We ran DFT-HSE06 on niobium incorporated on the zirconium sublattice complexed with an oxygen vacancy in monoclinic ZrO2 (P21/c) (charge +2, spin 1/2, on the O site with 3 Zr at a mean 2.09 Å, about C1 symmetry, nucleus: Nb with 6 O at 1.93 to 2.24 Å, part of the defect and with the most spin) (remark: transition-metal guests' couplings missed their lab check; the orbital term is left out, and may be large) and found that its axial part (A∥ − A_iso)/2 of the niobium-93 hyperfine tensor is -89.1 MHz.